First-principles data

We ran r2SCAN+rVV10 on Ba1 Ru2 Sb1 Sc4 in Cmcm, #63 (ISPIN = 1) and found that its density is 5.60 g/cc, its cohesion energy is 5.14 eV per atom and its N(E$_{F}$) is 0.465 per eV per atom.
When Br8 C12 K1 Sc8 Ta8 in P$\bar{3}$m1, #164 is calculated with r²SCAN, the density is 6.94 g/cc, the energy above the lowest-energy combination of other phases is 38 meV atom⁻¹, the cohesion energy is 6.52 eV per atom and the N(E$_{F}$) is 0.13 per eV per atom.
When Al1 O3 V1 in R$\bar{3}$, #148 is calculated with r2SCAN+U+rVV10, the density is 4.51 g/cc and the energy above the lowest-energy combination of other phases is 24 meV atom⁻¹.
We ran r²SCAN on Cr4ZrN5 in R-3m and found that its density is 6.43 g/cc, its energy above the lowest-energy combination of other phases is 65 meV atom⁻¹, its cohesion energy is 5.37 eV per atom and its N(E$_{F}$) is 0.13 per eV per atom.
We ran r²SCAN on Au1 O4 Ta1 in P2/c, #13 and found that its density is 9.74 g/cc, its energy above the lowest-energy combination of other phases is 96 meV atom⁻¹ and its cohesion energy is 5.56 eV per atom.
When CaInN in P63mc is calculated with r2SCAN+rVV10, the density is 5.07 g/cc, the energy above the lowest-energy combination of other phases is 145 meV atom⁻¹ and the cohesion energy is 3.87 eV per atom.
We ran r²SCAN on Ge2 Nd1 Ni2 in I4/mmm, #139 and found that its density is 8.11 g/cc, its energy above the lowest-energy combination of other phases is -47 meV atom⁻¹ and its N(E$_{F}$) is 0.66 per eV per atom.
We ran r2SCAN+rVV10 on ordered Hg$_{0.25}$Zn$_{0.75}$O in I$\bar{4}$m2, #119 and found that its density is 6.90 g/cc, its energy above the lowest-energy combination of other phases is 77 meV atom⁻¹ and its cohesion energy is 3.41 eV per atom.